Calculated properties

formula	system	method	remark	zero-point vibrational energy (ZPVE) correction to the forward barrier height, with H [eV]	change in forward barrier height due to zero-point energy, deuterated [eV]	zero-point contribution to the barrier of the back reaction with hydrogen [eV]	zero-point energy correction to the reverse barrier for deuterium [eV]	zero-point energy of the products minus that of the reactants, with hydrogen [eV]	ΔE_ZPE (reaction, D) [eV]
near-interface O dangling bond bonded to two Hf for a-HfO2 on 1L-WSe2	1.2 Å into the amorphous HfO2 from interface 2, total charge 0, reaction: O-H + H′2 → O-H′ + HH′	r²SCAN+rVV10	one path at one site in one model; an end point may not be fully relaxed; more than one step, with one saddle converged; only H's modes are counted; not checked against measurements	-0.125	-0.088	-0.124	-0.088	0.000	0.000
V_S near the a-HfO2/1L-MoS2 interface	1.5 Å into the monolayer MoS2 from interface 2, total charge 0, reaction: the S vacancy + H2 → 2 H on its cations	r²SCAN+rVV10	one path at one site in one model; a lower spin state wasn't relaxed; only H's modes are counted; not checked against measurements	-0.036	-0.025	-0.025	-0.018	-0.011	-0.007